In2AlNP2 (space group Imm2), (100) surface, 9.4 Å film
functional: LDA
E_vac − E_VBM: 5.2 eV

AgCu8In3 (space group Cm), neutral Vac_Cu center (site 2 of 4), 36-atom simulation cell, with respect to the elemental phases
functional: PBEsol
formation enthalpy: 1.0 eV

MoInO4 (space group C2/c)
functional: r2SCAN
average nearest-neighbor distance around In (CN = 8): 2.312 Å

FeCo2Ni2 (space group I4mm)
functional: r2SCAN
incompressibility: 208 GPa

Rb2FeI4 (space group P21), neutral Vac_I center (site 3 of 4), supercell of 28 atoms
functional: r2SCAN
total magnetic moment per cell: 15 μ_B
maximum local spin moment: 3.429 μ_B

ZrMoS2Te2 (space group P3m1)
functional: r2SCAN+rVV10
cell length a: 3.545 Å
c-axis length: 13.21 Å

Ti3MoCo2Si3 (space group Amm2), (010) surface, 21.5 Å film
functional: r2SCAN+rVV10
calculated energy gap: 0.0 eV

La2Pd2O5 (space group P42/m), Au_Pd center, 1/8 substitution
functional: Hartree-Fock
remark: doubtful: the cell isn't fully relaxed
total magnetic moment per cell: 1 μ_B
maximum local spin moment: 0.687 μ_B